## zincblende BP, K_i
DD-RSH-CAM results
remark: this charge state isn't settled
nearest-neighbor K-B distance (charge state +1): 2.32 angstrom
nearest-neighbor K-P distance (charge state -1): 2.45 angstrom